Relaxed structures from a DFT study of these cases:
- an As vacancy with added F near the interface of Al2O3 on As-terminated GaAs(001)
- an As vacancy near the interface of Al2O3 on As-terminated GaAs(001)

They can include metastable forms and reference structures, such as a clean host or a free molecule. Learned potentials proposed many of the starting structures, and made any amorphous part.

A periodic cell (Al56As55FGa48H4O78), relaxed in r2SCAN:
242
Lattice="11.3358 0 0 0 11.3358 0 -0.0883 -0.3394 31.3893" pbc="T T T"
As 9.64 3.454 0.051
As 3.662 3.518 0.257
As 1.159 6.529 0.269
As 7.56 7.292 0.295
As 0.896 0.39 0.377
H 0.092 5.472 0.503
As 10.347 10.008 0.55
As 4.878 10.133 0.748
As 6.589 0.572 0.92
Ga 8.605 5.273 1.393
Ga 11.193 2.505 1.612
Ga 5.412 2.67 1.743
Ga 2.737 5.261 1.689
Ga 0.07 8.065 1.808
Ga 5.935 8.164 1.877
Ga 2.785 11.012 1.883
Ga 8.61 10.928 2.079
As 7.11 3.96 2.997
As 4.277 6.724 3.045
As 1.352 3.836 3.148
As 9.88 6.668 3.113
As 1.48 9.473 3.248
As 4.162 1.157 3.277
As 9.976 1.15 3.291
As 7.184 9.523 3.451
Ga 5.694 5.315 4.492
Ga 8.455 2.564 4.571
Ga 11.314 5.286 4.552
Ga 2.915 8.063 4.61
Ga 0.048 10.963 4.627
Ga 2.757 2.537 4.677
Ga 8.6 8.031 4.712
Ga 5.648 11.03 4.656
As 7.101 1.108 6.02
As 4.279 3.936 5.992
As 9.902 3.915 6.024
As 1.446 6.671 5.992
As 7.085 6.663 6.036
As 4.266 9.548 6.031
As 1.426 1.042 6.071
As 9.993 9.534 6.05
Ga -0.015 2.469 7.432
Ga 5.677 2.512 7.428
Ga 2.868 5.309 7.444
Ga 0.081 8.117 7.435
Ga 5.713 8.144 7.426
Ga 8.537 10.983 7.415
Ga 8.506 5.29 7.478
Ga 2.861 10.964 7.472
As 1.436 3.872 8.836
As 4.3 6.735 8.845
As 9.954 6.734 8.838
As 7.129 9.564 8.839
As 9.939 1.048 8.863
As 4.296 1.07 8.852
As 7.101 3.868 8.891
As 1.463 9.526 8.88
Ga 0.015 5.293 10.239
Ga 8.525 2.445 10.301
Ga 2.857 2.466 10.266
Ga 5.71 5.332 10.275
Ga 2.918 8.142 10.286
Ga 8.557 8.156 10.267
Ga 0.018 10.939 10.268
Ga 5.737 11.004 10.265
As 1.472 6.69 11.63
As 1.452 1.012 11.656
As 4.286 3.913 11.666
As 9.908 3.926 11.678
As 7.152 6.734 11.691
As 4.332 9.591 11.68
As 9.931 9.561 11.727
As 7.179 0.997 11.753
Ga -0.037 2.42 12.983
Ga 5.753 2.509 13.03
Ga 0.051 8.084 13.02
Ga 2.826 5.284 13.097
Ga 5.824 8.241 13.079
Ga 2.91 10.987 13.112
Ga 8.555 5.366 13.185
Ga 8.55 10.902 13.306
As 1.428 3.718 14.406
As 4.305 6.855 14.405
As 1.444 9.501 14.429
As 4.375 1.13 14.452
As 10.007 1.112 14.562
As 7.126 3.868 14.59
As 10.072 6.744 14.551
As 7.184 9.378 14.762
Ga 5.269 5.033 15.621
Ga -0.034 5.021 15.838
Ga 2.88 2.425 15.923
Ga 2.881 8.199 15.914
Ga 0.2 11.001 15.896
Ga 5.754 11.05 15.905
Ga 8.565 2.453 16.11
Ga 8.869 8.008 16.345
As 1.988 6.062 16.957
As 9.678 10.17 17.125
As 3.768 10.191 17.183
As 1.953 0.615 17.362
As 3.772 4.333 17.367
As 7.068 1.022 17.53
As 9.953 3.868 17.53
H 5.967 2.1 17.679
Al 8.905 6.045 17.98
H 1.571 6.289 18.395
F 7.116 6.069 18.533
Al 10.014 9.866 19.42
Al 4.191 10.32 19.576
O 9.493 6.174 19.672
O 10.92 8.323 19.953
O 5.262 0.39 20.081
O 8.354 10.155 20.096
O 2.287 7.535 20.235
O 2.49 10.441 20.174
Al 7.204 0.175 20.257
O 2.635 2.039 20.321
Al 6.991 6.247 20.272
O 4.968 8.955 20.271
Al 1.394 0.627 20.443
Al 1.211 9.107 20.4
O 0 10.683 20.439
O 8.131 1.723 20.546
O 5.356 3.265 20.518
O 5.198 6.181 20.498
Al 4.346 1.813 20.641
O 0.164 2.018 20.576
O 0.262 4.738 20.595
Al 4.072 7.574 20.678
O 2.755 4.713 20.767
O 7.752 4.712 20.778
Al 1.516 5.991 20.795
Al 1.423 3.34 20.927
Al 9.756 4.836 20.888
O 7.79 7.664 20.889
Al 7.087 3.129 20.995
Al 9.64 7.495 20.981
Al 4.468 4.71 21.214
Al 9.891 1.71 21.265
Al 7.814 9.251 21.784
O 9.574 3.316 22.026
O 9.584 8.987 22.121
O 7.172 10.954 22.1
O 9.815 6.112 22.167
O 1.054 9.096 22.171
O 1.646 0.647 22.314
O 4.324 1.616 22.411
O 3.776 7.667 22.432
Al 10.919 10.204 22.374
O 10.066 0.467 22.486
O 1.325 6.42 22.523
O 6.898 2.799 22.738
O 1.408 3.484 22.873
O 4.743 4.727 22.885
Al 3.257 0.333 23.043
Al 2.102 7.968 23.006
O 6.685 8.563 23.147
O 3.98 10.18 23.098
Al 4.936 8.8 23.191
Al 8.514 3.054 23.448
Al 1.288 1.854 23.603
Al 5.423 2.308 23.604
Al 1.293 5.103 23.704
Al 7.523 0.177 23.753
Al 9.537 5.94 23.88
O 11.199 10.396 24.175
O 8.59 1.545 24.279
O 5.985 0.772 24.439
O 8.488 4.523 24.363
O 8.736 7.389 24.429
O 2.678 1.135 24.519
Al 10.022 0.435 24.586
O 11.248 1.855 24.646
Al 4.578 5.05 24.598
O 2.711 5.599 24.641
O 8.663 10.408 24.58
O 11.081 5.38 24.651
O 2.06 8.536 24.683
Al 6.745 7.653 24.783
O 4.902 3.278 24.93
O 4.956 8.216 24.886
O 6.286 5.927 25.041
Al 9.107 8.873 25.336
Al 0.764 9.573 25.394
Al 3.543 8.899 25.746
Al 7.499 4.9 25.846
O 4.148 10.524 26.046
Al 5.559 0.231 26.081
Al 2.784 0.551 26.219
O 7.56 8.501 26.248
O 10.717 8.752 26.266
Al -0.044 2.005 26.437
Al 2.712 5.982 26.419
O 10.26 0.539 26.526
O 4.148 5.005 26.49
Al 10.802 5.121 26.467
O 1.723 10.486 26.462
O 8.991 5.634 26.623
Al 4.722 3.346 26.715
O 4.448 1.472 26.844
O 1.697 1.95 26.822
O 6.553 3.803 26.94
O 6.959 -0.046 26.981
O 10.578 3.487 27
O 1.1 5.601 26.988
O 3.168 7.651 26.952
Al 7.691 8.405 27.977
Al 11.106 8.686 28.086
Al 10.309 0.312 28.293
O 3.759 3.137 28.42
Al 8.826 5.668 28.408
O 7.402 6.738 28.48
Al 1.72 2.373 28.574
O 9.393 8.59 28.599
Al 6.934 0.113 28.694
O 11.195 1.772 28.718
Al 6.805 3.562 28.72
O 10.529 5.521 28.738
O 1.033 7.625 28.671
Al 2.95 7.705 28.747
O 0.151 10.329 28.7
Al 4.433 1.386 28.758
O 8.465 4.029 28.886
Al 1.024 5.742 28.916
O 5.128 -0.244 29.037
O 2.643 0.884 29.049
O 6.234 1.918 28.984
O 2.901 5.886 29.038
O 8.792 -0.002 29.143
Al 10.53 3.55 29.076
O 1.056 3.898 29.168
O 7.099 9.51 29.248
O 4.826 7.777 29.295
O 5.657 4.855 29.378
O 2.933 9.422 29.371
Al 1.735 10.736 29.531
Al 3.903 4.486 29.613
Al 6.101 6.563 29.734
Al 4.743 9.531 29.75
Al 8.802 9.694 29.963
H 6.883 0.397 30.853

A periodic cell (Al56As55FGa48H4O78), relaxed in r2SCAN:
242
Lattice="11.3358 0 0 0 11.3358 0 -0.0883 -0.3394 31.3893" pbc="T T T"
As 9.641 3.47 0.056
As 3.656 3.527 0.272
As 1.144 6.533 0.271
As 7.561 7.308 0.301
As 0.887 0.397 0.384
H 0.08 5.477 0.517
As 10.341 10.016 0.552
As 4.877 10.145 0.747
As 6.587 0.584 0.923
Ga 8.602 5.285 1.398
Ga 11.188 2.518 1.621
Ga 2.729 5.273 1.695
Ga 5.408 2.679 1.751
Ga 0.064 8.071 1.812
Ga 5.93 8.176 1.879
Ga 2.782 11.019 1.886
Ga 8.604 10.938 2.083
As 7.106 3.97 3.002
As 4.272 6.735 3.049
As 9.874 6.678 3.121
As 1.347 3.847 3.155
As 1.475 9.481 3.25
As 4.158 1.165 3.282
As 9.971 1.159 3.295
As 7.179 9.532 3.456
Ga 5.689 5.325 4.495
Ga 8.449 2.573 4.575
Ga 11.308 5.295 4.559
Ga 2.91 8.072 4.614
Ga 0.044 10.971 4.63
Ga 2.752 2.545 4.681
Ga 8.594 8.041 4.717
Ga 5.643 11.038 4.661
As 7.096 1.116 6.024
As 4.274 3.945 5.996
As 9.896 3.923 6.03
As 1.441 6.68 5.997
As 7.079 6.672 6.04
As 4.26 9.556 6.035
As 1.421 1.049 6.075
As 9.988 9.543 6.054
Ga -0.021 2.476 7.436
Ga 5.672 2.521 7.431
Ga 2.862 5.317 7.448
Ga 0.076 8.125 7.439
Ga 5.706 8.152 7.43
Ga 8.531 10.991 7.418
Ga 8.499 5.298 7.482
Ga 2.856 10.972 7.476
As 1.43 3.879 8.839
As 4.294 6.743 8.849
As 9.949 6.741 8.841
As 7.123 9.572 8.842
As 4.291 1.078 8.855
As 9.933 1.055 8.867
As 7.095 3.876 8.896
As 1.457 9.534 8.884
Ga 0.008 5.3 10.242
Ga 2.85 2.473 10.268
Ga 8.52 2.453 10.304
Ga 5.703 5.339 10.278
Ga 2.912 8.148 10.29
Ga 8.551 8.164 10.269
Ga 0.012 10.946 10.272
Ga 5.731 11.011 10.268
As 1.465 6.695 11.633
As 1.446 1.02 11.659
As 4.279 3.92 11.67
As 9.903 3.932 11.682
As 7.147 6.74 11.693
As 4.327 9.598 11.682
As 9.924 9.567 11.73
As 7.174 1.004 11.756
Ga 11.294 2.427 12.987
Ga 5.747 2.516 13.032
Ga 0.043 8.089 13.022
Ga 2.818 5.288 13.101
Ga 5.819 8.246 13.08
Ga 2.904 10.994 13.113
Ga 8.548 5.371 13.188
Ga 8.545 10.908 13.308
As 1.421 3.724 14.415
As 4.3 6.859 14.405
As 1.438 9.505 14.427
As 4.369 1.136 14.454
As 10.003 1.117 14.566
As 7.12 3.872 14.592
As 10.066 6.747 14.555
As 7.179 9.383 14.762
Ga 5.263 5.039 15.624
Ga -0.043 5.026 15.846
Ga 2.876 2.428 15.929
Ga 2.876 8.203 15.909
Ga 0.197 11.004 15.896
Ga 5.75 11.054 15.902
Ga 8.557 2.455 16.113
Ga 8.86 8.014 16.345
As 1.98 6.071 16.959
As 9.681 10.17 17.13
As 3.767 10.188 17.176
As 1.953 0.61 17.363
As 3.766 4.343 17.371
As 7.067 1.018 17.529
As 9.936 3.877 17.535
H 5.965 2.095 17.684
Al 8.893 6.058 17.985
H 1.567 6.305 18.397
F 7.104 6.094 18.553
Al 10.023 9.854 19.423
Al 4.199 10.286 19.568
O 9.492 6.182 19.675
O 10.93 8.314 19.959
O 5.274 0.353 20.069
O 8.363 10.129 20.101
O 2.304 7.519 20.25
O 2.499 10.422 20.162
Al 7.218 0.151 20.258
O 2.649 2.03 20.297
Al 7.01 6.237 20.295
O 4.972 8.912 20.25
Al 1.41 0.613 20.433
Al 1.222 9.095 20.401
O 0.01 10.674 20.439
O 8.162 1.698 20.524
O 5.381 3.232 20.478
Al 4.36 1.783 20.612
O 0.181 2.006 20.564
O 0.279 4.728 20.577
O 5.222 6.142 20.575
Al 4.088 7.542 20.703
O 2.775 4.701 20.784
O 7.774 4.694 20.76
Al 1.529 5.975 20.792
Al 1.435 3.325 20.918
Al 9.772 4.832 20.878
O 7.794 7.652 20.93
Al 7.117 3.105 20.955
Al 9.647 7.494 20.994
Al 4.487 4.646 21.215
Al 9.911 1.701 21.255
Al 7.817 9.245 21.816
O 9.598 3.31 22.011
O 9.594 8.983 22.134
O 7.18 10.952 22.097
O 9.829 6.102 22.169
O 1.063 9.085 22.17
O 1.669 0.642 22.303
O 4.33 1.622 22.381
Al 10.932 10.198 22.37
O 10.088 0.465 22.484
O 1.326 6.403 22.517
O 3.792 7.628 22.458
O 6.931 2.796 22.696
O 1.408 3.476 22.863
O 4.764 4.466 22.905
Al 3.287 0.348 23.044
Al 2.105 7.948 22.999
O 3.941 10.16 23.076
O 6.664 8.57 23.173
Al 4.914 8.799 23.23
Al 8.527 3.064 23.427
Al 5.378 2.484 23.527
Al 1.293 1.844 23.587
Al 7.497 0.228 23.744
Al 1.287 5.09 23.7
Al 9.537 5.949 23.884
O 11.201 10.39 24.176
O 8.606 1.562 24.269
O 8.477 4.532 24.346
O 5.972 0.865 24.4
O 8.733 7.397 24.432
O 2.683 1.146 24.514
Al 10.019 0.435 24.563
O 11.256 1.85 24.632
Al 4.57 5.024 24.615
O 2.734 5.576 24.613
O 8.645 10.429 24.565
O 11.084 5.38 24.655
O 2.034 8.475 24.677
Al 6.706 7.671 24.809
O 4.919 8.239 24.924
O 4.915 3.281 24.993
O 6.263 5.927 25.011
Al 9.091 8.891 25.324
Al 0.759 9.535 25.376
Al 7.488 4.903 25.832
Al 3.48 8.979 25.779
Al 5.587 0.318 26.044
O 4.207 10.575 26.007
Al 2.82 0.545 26.205
O 7.552 8.514 26.253
O 10.706 8.759 26.267
Al -0.038 2.003 26.416
Al 2.718 6.022 26.391
O 1.846 10.375 26.402
O 10.281 0.532 26.52
O 4.141 5.033 26.507
Al 10.808 5.129 26.481
O 8.98 5.628 26.608
O 1.69 1.892 26.835
Al 4.718 3.374 26.757
O 4.446 1.498 26.866
O 6.976 0.025 26.963
O 10.595 3.484 26.991
O 6.554 3.837 26.964
O 1.119 5.615 26.974
O 3.16 7.677 26.962
Al 7.697 8.411 27.981
Al 11.108 8.693 28.087
Al 10.317 0.32 28.289
O 3.752 3.153 28.439
Al 8.825 5.668 28.39
O 7.409 6.744 28.484
Al 1.711 2.366 28.582
O 9.397 8.606 28.604
Al 6.937 0.135 28.677
O 11.19 1.778 28.738
Al 6.813 3.576 28.737
O 10.537 5.531 28.688
O 1.032 7.631 28.676
O 0.18 10.343 28.672
Al 4.434 1.396 28.767
Al 2.955 7.713 28.754
O 8.479 4.032 28.89
Al 1.035 5.748 28.906
O 5.137 -0.233 29.032
O 6.234 1.935 28.998
O 8.797 0.009 29.137
O 2.648 0.892 29.075
Al 10.53 3.55 29.073
O 2.903 5.902 29.07
O 1.055 3.905 29.157
O 7.1 9.526 29.238
O 4.836 7.788 29.296
O 5.66 4.865 29.397
O 2.941 9.43 29.379
Al 3.902 4.5 29.635
Al 1.742 10.741 29.552
Al 6.106 6.574 29.74
Al 4.756 9.542 29.747
Al 8.798 9.711 29.963
H 6.884 0.405 30.857

A periodic cell (Al56As55FGa48H4O78, charge +1, net moment 1 μB), relaxed in r2SCAN:
242
Lattice="11.3358 0 0 0 11.3358 0 -0.0883 -0.3394 31.3893" pbc="T T T"
As 9.628 3.464 0.048
As 3.638 3.516 0.273
As 1.122 6.522 0.272
As 7.55 7.311 0.308
As 0.878 0.404 0.381
H 0.058 5.468 0.527
As 10.335 10.022 0.557
As 4.864 10.154 0.739
As 6.574 0.587 0.919
Ga 8.588 5.284 1.393
Ga 11.172 2.52 1.618
Ga 2.713 5.27 1.689
Ga 5.391 2.676 1.751
Ga 0.047 8.071 1.809
Ga 5.908 8.181 1.874
Ga 2.767 11.022 1.883
Ga 8.587 10.942 2.078
As 7.085 3.975 2.998
As 4.248 6.74 3.041
As 9.851 6.681 3.118
As 1.326 3.851 3.151
As 1.453 9.486 3.246
As 4.136 1.167 3.282
As 9.949 1.164 3.291
As 7.155 9.54 3.449
Ga 5.661 5.329 4.484
Ga 11.283 5.297 4.55
Ga 8.424 2.577 4.565
Ga 2.883 8.073 4.605
Ga 0.016 10.974 4.621
Ga 2.724 2.547 4.673
Ga 8.563 8.046 4.707
Ga 5.618 11.04 4.653
As 7.066 1.122 6.015
As 9.868 3.928 6.022
As 4.24 3.954 5.988
As 1.41 6.685 5.989
As 7.04 6.684 6.032
As 4.228 9.562 6.027
As 9.953 9.551 6.045
As 1.387 1.057 6.069
Ga 5.637 2.526 7.412
Ga 11.282 2.483 7.429
Ga 2.823 5.321 7.438
Ga 0.038 8.13 7.42
Ga 5.661 8.156 7.424
Ga 8.496 10.998 7.406
Ga 8.466 5.309 7.456
Ga 2.821 10.978 7.459
As 4.25 1.089 8.839
As 1.393 3.888 8.841
As 9.915 6.743 8.827
As 7.083 9.578 8.832
As 9.893 1.065 8.862
As 7.053 3.898 8.867
As 4.235 6.755 8.851
As 1.413 9.545 8.864
Ga 11.303 5.309 10.238
Ga 8.512 8.162 10.238
Ga 5.679 11.015 10.241
Ga 2.818 2.482 10.259
Ga 8.477 2.489 10.266
Ga 5.652 5.342 10.253
Ga 2.832 8.156 10.283
Ga -0.021 10.955 10.252
As 1.405 1.031 11.647
As 7.103 1.062 11.701
As 4.24 3.937 11.666
As 9.857 3.943 11.68
As 1.394 6.705 11.664
As 7.104 6.741 11.667
As 4.254 9.612 11.658
As 9.888 9.558 11.701
Ga 11.269 2.447 12.974
Ga 5.695 2.541 13.042
Ga 5.717 8.212 13.006
Ga 2.792 5.305 13.104
Ga -0.036 8.095 13.063
Ga 2.844 11.001 13.106
Ga 8.451 5.343 13.169
Ga 8.52 11 13.157
As 4.278 1.178 14.446
As 1.365 3.77 14.407
As 4.287 6.847 14.434
As 1.399 9.492 14.446
As 9.971 1.097 14.512
As 7.089 3.859 14.619
As 9.95 6.692 14.62
As 7.024 9.568 14.565
Ga 5.282 5.059 15.701
Ga 8.794 8.468 15.832
Ga 2.795 2.462 15.938
Ga 11.256 5.012 15.919
Ga 2.856 8.193 15.919
Ga 0.158 11.01 15.879
Ga 5.675 11.158 15.906
Ga 8.562 2.41 16.084
As 1.946 6.074 16.981
As 3.737 10.202 17.169
As 9.589 10.255 17.161
As 1.896 0.61 17.386
As 3.72 4.342 17.394
As 7.032 1.06 17.533
As 10.157 3.567 17.501
H 5.939 2.154 17.664
F 6.559 7.565 18.139
H 1.52 6.305 18.411
Al 8.662 5.152 18.614
Al 10.018 9.84 19.442
Al 4.23 10.275 19.545
O 9.705 6.096 19.693
Al 6.352 7.475 19.786
O 10.879 8.325 19.949
O 5.314 0.303 20.113
O 5.033 8.771 20.123
O 8.383 10.128 20.117
O 8.206 4.295 20.199
O 2.211 7.488 20.241
O 2.549 10.32 20.181
O 2.716 1.982 20.28
Al 7.253 0.113 20.355
O 5.469 3.254 20.439
O 5.115 6.275 20.425
Al 1.169 9.071 20.406
O 0.047 10.651 20.417
Al 1.464 0.566 20.458
O 8.241 1.586 20.591
Al 4.432 1.804 20.603
O 0.248 1.957 20.624
O 0.347 4.626 20.628
Al 3.91 7.554 20.736
O 2.842 4.686 20.802
Al 1.537 5.905 20.811
O 7.739 7.737 20.808
Al 7.23 3.052 20.85
Al 9.582 7.407 20.921
Al 1.525 3.263 20.961
Al 9.882 4.747 20.952
Al 4.595 4.715 21.148
Al 9.976 1.654 21.317
Al 7.864 9.213 21.905
O 9.702 3.258 22.105
O 9.737 6.055 22.185
O 9.602 8.895 22.151
O 1.05 9.044 22.181
O 7.205 10.901 22.153
O 1.764 0.613 22.309
O 4.389 1.697 22.369
Al 10.923 10.113 22.422
O 10.136 0.391 22.517
O 1.311 6.359 22.525
O 3.743 7.696 22.469
O 7.003 2.892 22.623
O 1.479 3.439 22.899
O 4.85 4.565 22.859
O 4.144 10.236 22.932
Al 3.399 0.38 23.045
Al 2.052 7.902 23.048
O 6.667 8.504 23.178
Al 4.924 8.798 23.28
Al 8.568 3.054 23.45
Al 5.45 2.575 23.48
Al 1.342 1.797 23.601
Al 1.303 5.052 23.726
Al 7.514 0.213 23.787
Al 9.531 5.933 23.914
O 11.206 10.327 24.216
O 8.634 1.538 24.262
O 6.007 0.928 24.385
O 8.484 4.51 24.383
O 2.741 1.123 24.517
O 8.747 7.392 24.466
Al 10.047 0.403 24.572
O -0.039 1.8 24.636
Al 4.598 5.063 24.597
O 2.752 5.608 24.602
O 8.657 10.399 24.58
O 11.093 5.365 24.663
O 2.051 8.485 24.696
Al 6.728 7.66 24.84
O 4.932 3.32 24.954
O 6.28 5.931 25.039
O 4.917 8.236 24.953
Al 9.111 8.875 25.369
Al 0.774 9.518 25.435
Al 3.481 8.998 25.832
Al 7.496 4.893 25.856
Al 5.609 0.357 26.024
O 4.247 10.591 25.96
Al 2.854 0.545 26.21
O 7.56 8.513 26.28
O 10.722 8.738 26.314
Al -0.023 1.982 26.424
Al 2.73 6.027 26.396
O 1.91 10.347 26.426
O 10.301 0.502 26.519
O 4.15 5.039 26.497
Al 10.817 5.122 26.502
O 8.987 5.627 26.62
Al 4.724 3.384 26.735
O 1.71 1.878 26.828
O 6.996 0.051 26.941
O 4.461 1.513 26.851
O 10.604 3.468 26.977
O 6.551 3.822 26.968
O 1.135 5.607 26.975
O 3.165 7.677 26.985
Al 7.697 8.393 28.007
Al 11.107 8.67 28.135
Al 10.326 0.302 28.292
O 3.748 3.148 28.432
Al 8.831 5.657 28.402
O 7.409 6.725 28.496
Al 1.737 2.365 28.575
O 9.393 8.589 28.636
Al 6.943 0.132 28.659
O 11.202 1.765 28.718
Al 6.815 3.565 28.743
O 10.549 5.515 28.672
O 1.041 7.614 28.701
O 0.19 10.329 28.68
Al 4.445 1.393 28.762
Al 2.962 7.702 28.779
O 8.483 4.019 28.884
Al 1.045 5.734 28.917
O 5.14 -0.244 28.996
O 6.237 1.925 29.001
O 8.799 -0.001 29.13
O 2.662 0.883 29.07
Al 10.538 3.531 29.068
O 2.911 5.89 29.084
O 1.06 3.891 29.156
O 7.093 9.525 29.241
O 4.841 7.78 29.303
O 5.662 4.849 29.406
O 2.949 9.424 29.385
Al 3.905 4.484 29.642
Al 1.753 10.737 29.558
Al 4.769 9.54 29.741
Al 6.102 6.559 29.751
Al 8.787 9.712 29.979
H 6.862 0.416 30.852

A periodic cell (Al56As55FGa48H4O78, charge +1, net moment 1 μB), relaxed in r2SCAN:
242
Lattice="11.3358 0 0 0 11.3358 0 -0.0883 -0.3394 31.3893" pbc="T T T"
As 9.621 3.469 0.041
As 3.63 3.519 0.269
As 1.11 6.524 0.262
As 7.548 7.319 0.306
As 0.871 0.411 0.376
H 0.045 5.471 0.515
As 10.33 10.03 0.556
As 4.856 10.163 0.738
As 6.567 0.595 0.914
Ga 8.577 5.289 1.388
Ga 11.16 2.529 1.619
Ga 5.381 2.681 1.75
Ga 2.703 5.276 1.683
Ga 0.037 8.076 1.802
Ga 5.899 8.188 1.869
Ga 2.755 11.029 1.88
Ga 8.576 10.949 2.075
As 7.071 3.984 2.99
As 4.234 6.749 3.032
As 1.312 3.861 3.146
As 9.839 6.689 3.109
As 1.439 9.493 3.239
As 4.122 1.175 3.277
As 9.934 1.173 3.287
As 7.142 9.548 3.444
Ga 5.645 5.339 4.477
Ga 11.267 5.308 4.546
Ga 8.406 2.586 4.561
Ga 2.867 8.081 4.6
Ga 0 10.981 4.617
Ga 5.601 11.049 4.649
Ga 2.708 2.555 4.669
Ga 8.549 8.054 4.701
As 7.045 1.135 6.01
As 9.845 3.942 6.013
As 4.22 3.966 5.979
As 1.39 6.698 5.984
As 7.022 6.695 6.023
As 4.208 9.573 6.019
As 9.934 9.561 6.039
As 1.366 1.068 6.062
Ga 5.613 2.54 7.408
Ga 11.255 2.494 7.418
Ga 2.802 5.332 7.431
Ga 0.016 8.141 7.419
Ga 5.641 8.168 7.415
Ga 8.474 11.009 7.399
Ga 8.441 5.321 7.453
Ga 2.797 10.987 7.453
As 4.222 1.103 8.83
As 1.362 3.902 8.826
As 4.213 6.77 8.839
As 9.886 6.758 8.823
As 7.057 9.592 8.823
As 9.865 1.081 8.851
As 7.024 3.914 8.864
As 1.387 9.558 8.861
Ga 2.778 2.493 10.244
Ga 11.273 5.32 10.23
Ga 5.624 5.364 10.25
Ga 8.481 8.18 10.237
Ga 5.653 11.032 10.232
Ga 11.281 10.97 10.244
Ga 8.445 2.498 10.262
Ga 2.813 8.167 10.276
As 1.368 1.047 11.642
As 4.192 3.954 11.645
As 1.361 6.724 11.647
As 4.229 9.63 11.649
As 7.076 1.068 11.698
As 9.825 3.953 11.672
As 7.07 6.761 11.666
As 9.852 9.588 11.694
Ga 11.224 2.453 12.976
Ga 5.647 2.551 13.004
Ga 11.255 8.113 13.042
Ga 5.71 8.263 13.012
Ga 2.733 5.308 13.086
Ga 2.814 11.017 13.093
Ga 8.449 5.381 13.162
Ga 8.477 10.994 13.187
As 4.244 1.197 14.437
As 1.312 3.773 14.422
As 4.232 6.875 14.385
As 1.359 9.519 14.423
As 9.936 1.108 14.535
As 7.032 3.879 14.572
As 9.895 6.781 14.588
As 7.039 9.546 14.6
Ga 5.185 5.054 15.607
Ga 11.173 5.102 15.836
Ga 2.758 2.461 15.945
Ga 2.798 8.199 15.881
Ga 0.114 10.988 15.903
Ga 5.659 11.148 15.854
Ga 8.462 2.42 16.047
Ga 8.546 8.229 16.134
As 1.882 6.098 16.953
As 3.727 10.193 17.13
As 9.575 10.2 17.154
As 1.89 0.587 17.399
As 9.93 3.763 17.434
As 3.678 4.382 17.368
As 7.001 1.035 17.525
H 5.894 2.115 17.686
H 1.457 6.341 18.382
F 7.086 6.366 18.628
Al 8.603 5.288 18.703
Al 10.061 9.844 19.417
Al 4.282 10.224 19.484
O 9.704 6.146 19.736
Al 6.42 7.304 19.956
O 10.921 8.328 19.974
O 5.116 8.641 19.959
O 5.341 0.246 20.107
O 8.433 10.122 20.147
O 8.15 4.368 20.217
O 2.24 7.463 20.227
O 2.62 10.273 20.173
Al 7.293 0.112 20.329
O 2.744 1.972 20.27
Al 1.501 0.562 20.412
O 5.477 3.221 20.434
Al 1.215 9.065 20.402
O 0.102 10.646 20.41
O 5.123 6.213 20.525
O 8.264 1.604 20.559
Al 4.457 1.753 20.592
O 0.268 1.957 20.59
O 0.35 4.63 20.619
Al 3.932 7.531 20.715
Al 7.241 3.054 20.847
O 2.841 4.661 20.798
Al 1.55 5.895 20.807
Al 1.533 3.254 20.948
O 7.79 7.752 20.883
Al 9.892 4.767 20.961
Al 9.65 7.446 20.987
Al 4.576 4.643 21.178
Al 9.998 1.662 21.287
Al 7.919 9.258 21.936
O 9.698 3.268 22.073
O 9.782 6.062 22.212
O 9.656 8.919 22.189
O 1.095 9.046 22.177
O 7.239 10.932 22.151
O 1.779 0.609 22.286
O 4.41 1.682 22.36
O 3.778 7.722 22.444
Al 10.987 10.146 22.41
O 10.17 0.412 22.498
O 1.346 6.355 22.522
O 7.016 2.887 22.617
O 1.485 3.435 22.888
O 4.846 4.504 22.881
O 4.177 10.244 22.916
Al 3.409 0.374 23.034
Al 2.086 7.9 23.044
O 6.692 8.533 23.192
Al 4.947 8.812 23.295
Al 8.582 3.056 23.438
Al 5.455 2.579 23.479
Al 1.35 1.79 23.585
Al 1.319 5.048 23.728
Al 7.532 0.227 23.792
Al 9.551 5.932 23.939
O 11.256 10.363 24.204
O 8.659 1.545 24.255
O 6.025 0.934 24.387
O 8.498 4.508 24.376
O 2.746 1.115 24.506
O 8.755 7.393 24.466
Al 10.072 0.412 24.568
O -0.024 1.816 24.629
Al 4.609 5.044 24.616
O 2.772 5.602 24.602
O 8.685 10.405 24.568
O 11.115 5.365 24.675
O 2.073 8.485 24.69
Al 6.742 7.658 24.844
O 4.949 3.304 24.972
O 6.292 5.923 25.029
O 4.929 8.229 24.954
Al 9.121 8.879 25.366
Al 0.795 9.524 25.425
Al 3.492 9 25.837
Al 7.506 4.884 25.854
O 4.265 10.591 25.941
Al 5.622 0.36 26.023
Al 2.869 0.545 26.204
O 7.57 8.52 26.277
O 10.737 8.748 26.298
Al -0.007 1.988 26.419
Al 2.748 6.026 26.401
O 1.935 10.338 26.425
O 10.32 0.506 26.51
O 4.167 5.036 26.501
Al 10.834 5.125 26.521
O 8.994 5.628 26.609
Al 4.737 3.377 26.749
O 1.724 1.876 26.826
O 7.01 0.053 26.937
O 4.467 1.506 26.855
O 10.612 3.467 26.977
O 6.565 3.822 26.972
O 1.157 5.603 26.977
O 3.18 7.676 26.984
Al 7.707 8.398 28.005
Al 11.121 8.674 28.125
Al 10.338 0.305 28.285
O 3.763 3.149 28.432
Al 8.838 5.663 28.392
O 7.417 6.731 28.49
Al 1.743 2.364 28.577
O 10.56 5.524 28.644
O 9.406 8.594 28.624
Al 6.953 0.132 28.657
O 11.215 1.766 28.715
Al 6.827 3.567 28.749
O 1.052 7.617 28.692
O 0.201 10.332 28.67
Al 4.452 1.392 28.767
Al 2.971 7.705 28.779
O 8.496 4.026 28.878
Al 1.057 5.737 28.922
O 5.149 -0.246 28.989
O 6.246 1.926 28.999
O 8.812 0.005 29.121
O 2.67 0.885 29.074
Al 10.545 3.529 29.069
O 2.923 5.893 29.086
O 1.065 3.893 29.153
O 7.108 9.532 29.237
O 4.85 7.786 29.298
O 5.673 4.852 29.405
O 2.953 9.427 29.383
Al 3.915 4.486 29.646
Al 1.758 10.74 29.562
Al 6.11 6.564 29.749
Al 4.771 9.544 29.743
Al 8.802 9.719 29.972
H 6.855 0.422 30.847
